Computed values

Calculations on BiSeO (I4/mmm, no. 139) with SevenNet-0 (machine-learned potential) yield a stiffness matrix element C11 of 98.50 GPa, a stiffness matrix element C12 of 66.20 GPa, a stiffness matrix element C13 of 46.81 GPa, a stiffness matrix element C33 of 71.80 GPa and a stiffness matrix element C44 of -3.10 GPa. Calculations on NaLi2YP2 (P-3m1) with r²SCAN (remark: without LO-TO splitting) yield a highest optical phonon frequency at Γ of 440 1/cm. With rVV10, we obtain for SO3 (P21/c, no. 14) (+3% biaxial strain in the (010) plane) a lowest zone-centre optic mode frequency (negative when imaginary) of 37.39 1/cm. Calculations on In2Ag3NiAu2 (C222, no. 21) with SevenNet-0 (machine-learned potential) yield a bulk modulus B_0 of 97 GPa. Calculations on InPS2Se2 (P1, no. 1) with r²SCAN (remark: without LO-TO splitting) yield a highest optical phonon frequency at Γ of 527 1/cm. With MACE-MPA-0 (machine-learned potential), we obtain for CuCdSr4P2As2 (Pm, no. 6) an average volume per atom of 29.1 Å^3/atom. Calculations on GaAl3P2As2 (Amm2, no. 38) (+1.6% uniaxial strain along [100]) with r²SCAN yield an average volume per atom of 21.8 Å^3/atom. With HSE06, we obtain for Ni3Ti2ZrSi3 (P3m1, no. 156) (-1.5% biaxial strain in the (0001) plane) a calculated electronic band gap of 0.93 eV. Calculations on Mg5SeS2Te2 (Imm2, no. 44) with PET-MAD-S 1.6 (machine-learned potential) yield an enthalpy of formation of -1.37 eV per atom. Calculations on Re3Ag (Cmmm) with vdW-DF-cx yield an enthalpy of formation of 0.44 eV per atom. Calculations on Cu2Ni (Cmcm, no. 63) with HSE06 yield a calculated electronic band gap of 0.00 eV. With r²SCAN+rVV10, we obtain for Ge2RuNbO6 (R3, no. 146) an enthalpy of formation of -1.74 eV per atom. Calculations on Ga2Sc3N5 (C2/m, no. 12) with PBEsol (remark: without LO-TO splitting) yield a highest optical phonon frequency at Γ of 632 1/cm. Calculations on SnPd6Nb (P4/mmm, no. 123) with PBEsol yield a DOS near E_F (about ±0.2 eV) of 0.569 states/eV per atom, a G_Hill of 79.12 GPa, a modulus of elasticity (Hill average) of 209.3 GPa, a stiffness matrix element C11 of 285.0 GPa, a stiffness matrix element C12 of 156.7 GPa and a stiffness matrix element C13 of 154.7 GPa. Calculations on TaRuN (P4/nmm) with optPBE-vdW yield a DOS near E_F (about ±0.2 eV) of 0.733 states/eV per atom. Calculations on Bi2As3P3S12 (Pm, no. 6) with LDA (remark: doubtful: it includes the strain energy of another functional's geometry) yield an alloy formation enthalpy from the P21/m parent compounds BiAs3S6 and BiP3S6 of 2.359 meV/atom. With LMBJ, we obtain for ZnCd3Te4 (P3m1, no. 156) an electron band mass of 0.15 m_e. With PET-OMAD-S (machine-learned potential), we obtain for InLaS2 (Amm2, no. 38) (remark: without LO-TO splitting) a highest optical phonon frequency at Γ of 256 1/cm. Calculations on W3NbCN3 (P-6m2, no. 187) with PET-OMAD-S (machine-learned potential) yield an average volume per atom of 10.3 Å^3/atom. Calculations on GaYO3 (R-3c, no. 167) with HSE06 yield a lowest zone-centre optic mode frequency (negative when imaginary) of -118.6 1/cm. Calculations on Co5Al (Amm2) with PBEsol yield a DOS near E_F (about ±0.4 eV) of 1.157 states/eV per atom, a degree of spin polarisation around E_F of -55.85 % and a highest spin magnetic moment among all atomic sites of 1.434 Bohr magnetons. With optB88-vdW, we obtain for HgCdSr4P2As2 (Pm, no. 6) (remark: doubtful: it includes the strain energy of another functional's geometry) an enthalpy of formation of -0.90 eV per atom. With r²SCAN, we obtain for Zr4RuCu (Cmmm) a lowest zone-centre optic mode frequency (negative when imaginary) of 99.32 1/cm. Calculations on BeHgZnTe3 (Imm2) with PBEsol (remark: without LO-TO splitting) yield a highest optical phonon frequency at Γ of 443 1/cm. With PET-OMat-S (machine-learned potential), we obtain for Mg4SSe2Te (P-4m2, no. 115) (+1.6% uniaxial strain along [110], other dimensions held) a strain-induced change in total energy of 1.315 meV/atom and a uniaxial stress (tension positive) of 0.941 GPa. Calculations on MoCl6 (R-3, no. 148) (at 8 GPa) with HSE06 yield a calculated min. direct gap of 1.302 eV. With LDA, we obtain for Al2K2SeS3 (P1, no. 1) (remark: doubtful: it includes the strain energy of another functional's geometry) an alloy formation enthalpy from the C2 parent compounds KAlS2 and KAlSe2 of -2.100 meV/atom. Calculations on La2S2Se (Immm, no. 71) with r²SCAN (remark: without LO-TO splitting) yield a highest optical phonon frequency at Γ of 262 1/cm. Calculations on Co4Rh (R-3m, no. 166) with HSE06 yield a calculated electronic band gap of 0.00 eV. Calculations on AlRh2Ti (Fm-3m, no. 225) with r²SCAN yield a DOS near E_F (about ±0.2 eV) of 0.759 states/eV per atom and a mean Fermi speed of 2.812 10⁵ m/s. With PBEsol, we obtain for B2PSb (R3m, no. 160) (at 4 GPa) (remark: without LO-TO splitting) a highest optical phonon frequency at Γ of 793 1/cm. Calculations on ZnHg2MgTe4 (P3m1, no. 156) (+1.12% shear strain between [11-20] and [0001]) with PET-OMat-S (machine-learned potential) yield a strain-induced change in total energy of 0.163 meV/atom and a shear stress component of 0.137 GPa.